Simulation summary

Task: estimate the G0W0 with the Bethe-Salpeter equation (from r2SCAN) result for orthorhombic Ba1 N8 O1 Si6 (Pnnm).
Answer: lowest direct exciton energy (G0W0+BSE) 5.40 eV and theoretical exciton binding energy included in the optical gap 0.38 eV

Measurements on B2 Ca1 O4 (calciborite, Pccn) find a density of 2.88 g/cm³ (directly measured, natural mineral).
Q: What does r²SCAN give for monoclinic B2 Ca1 O4 (P21/c)?
A: The mass density is 3.24 g cm⁻³ and the cohesive energy per atom is 6.61 eV per atom.